Computed values

Within optB88-vdW//rev-vdW-DF2, HCHO* on tmm-precovered Ru(0001) (2.9 tmm/nm²) (1.02 nm² cell, tmm: trimethylenemethane) (remark: the same calculation in rev-vdW-DF2 missed its lab check on clean surfaces) is found to have a binding energy to the surface (negative if bound) of -0.97 eV and a ΔE_ads relative to the clean surface (positive = weaker adsorption) of 0.39 eV.
Within r2SCAN ΔSCF, an In atom (neighbours O at 2.13, 2.14, 2.19, 2.23 and 2.29 Å; H at 1.95 Å; nearest metal Zn at 3.12 Å; 1.94 Å from the defect) at an O vacancy holding two H (charge 0; as two H on metals; the missing O was bonded to 3 In; nearest metals In at 1.9 Å, In at 2.3 Å, In at 2.4 Å, Zn at 3.2 Å and Zn at 3.3 Å) in non-crystalline In-Zn oxide of metal composition In:Zn = 1:1 (remark: not checked against measurements; a learned potential made the glass; includes a lasting rearrangement of the glass) is found to have a XPS chemical shift ΔE_b of the In 3d level relative to its mean in the defect-free film of -0.12 eV.
The recoil ejection of O from the surface of initially bare Al(110), then modified (added O: 6.7 per nm²) (kick along the outward normal to the O atom, which has 2 O-Al bonds to the surface and is outermost, 0.90 nm² cell at 0 K, one trajectory after a recoil of 10.56 eV) was studied in r2SCAN molecular dynamics, where its potential energy gain after 4.95 fs equals 2.25 eV, its potential energy gain after 10.99 fs equals 5.53 eV, its potential energy gain after 19.34 fs equals 7.62 eV, its potential energy gain after 28.22 fs equals 8.22 eV, its potential energy gain after 40.5 fs equals 8.74 eV and its potential energy gain after 54.28 fs equals 8.80 eV.
The band of the Ru-C stretch of CH bonded to two C and Ru (2 modes per cell) at the reacting site before the step O-Ru(EtCp)* + N2H4 → O-Ru(NHNH2)* + EtCpH (earlier: Ru(EtCp)(dmpd) binds at O-H and loses dmpd as Hdmpd; dmpd = 2,4-dimethylpentadienyl) on α-cristobalite SiO2(101) with 4.9 single silanols per nm² (1.6 nm² cell) was studied in r2SCAN+rVV10 (remark: less sure, as it couples to atoms that were held), where its relative contribution of the named vibration to the band equals 44 %.
A C atom (in CH3; bonded to 3 H, and to Al of the surface) of reacted SiMe3(NHSiMe3) (split into C5H16NSi2 (on Al and N) and CH3 (on Al)) on AlN(10-10) (clean surface) (adsorbed at a surface density of 0.59 × 10¹⁴ per cm²) was studied in HSE06 ΔSCF on r2SCAN+rVV10 geometries (remark: not checked against measurements; other products may be lower), where its core-level C 1s binding-energy shift (relative to C bonded to 3 H and Si in gaseous SiMe3(NHSiMe3)) equals -1.74 eV.
Within r2SCAN with semicore states, a Ga atom (bonded to 5 O at 1.83 to 1.99 Å) in non-crystalline In-Ga oxide of metal composition In:Ga = 1:2 (no defects, quench #4) (remark: such values missed their lab check; a learned potential made the glass) is found to have a quadrupole interaction constant C_Q of the ⁷¹Ga nucleus of -19.5 MHz.
Within PBE0-D3(BJ)/SMD//B3LYP-D4, the aqueous cleavage of the Si-P bond of SiF3-PH2 (a cluster model of phosphorus-doped silicon) by HF2⁻ (3 further explicit waters, etchant at 1 mol/L, an alternative to the lowest path found, associative path) (remark: this method missed its lab check; rough, as a constrained structure stands in for a saddle) is found to have a Gibbs free energy of activation ΔG‡ at 25 °C for the greatest climb from the reactants or any previously reached minimum of 39.9 kJ mol⁻¹.
Within HISS, the Pd_Sn defect in rutile SnO2 (total magnetic moment 0 μB for q = 0 and 1 μB for q = -1) (remark: the carrier changes its orbital on the way; from an extrapolated curve; such barriers missed their lab check, and real ones can be far lower) is found to have a classical barrier for electron capture at charge state 0 (configuration-coordinate diagram) of 0.02 eV.
Within ωB97M-V//ωB97X-D3(BJ), the gas-phase dissociation Ni(vtms)(CO)3⁺ → Ni(CO)3⁺ + SiMe3(vinyl) (vtms: vinyltrimethylsilane) (remark: not checked against measurements; far from the other functionals; the double hybrid and the other functionals disagree) is found to have an energy of dissociation at 0 K of 1.33 eV.
The etch step CF4(g) → CF3 (on 1 Ni) + F (on 3 Ni) (CF4 breaking its C-F bond) on bare Ni(111) (0.83 nm² cell) was studied in r2SCAN+rVV10 (remark: not checked against measurements), where its reactant adsorption energy before reaction (negative means binding) equals -0.23 eV and its product energy with respect to the separated reactants equals -0.81 eV.
Within ωB97M-V//r2SCAN+rVV10, the reaction Hf(NMe2)4* → Hf vacancy + Hf(NMe2)4(g) at a top Hf atom (originally bonded to 6 F) on amorphous-state HfOF2 (A = 1.39 nm² per surface cell) (remark: not checked against measurements; one site of one small amorphous model) is found to have an etch product desorption energy of 3.88 eV.
w-ZnO with 4.17% Sn and 4.17% compensating vacancies on the cation sublattice (cell relaxed to zero stress, single Zn44Sn2O48 SQS, all units switched together via the layered hexagonal phase) was studied in HSE06 on r2SCAN+rVV10 geometries, where its calculated energy gap (at the transition state) equals 2.59 eV.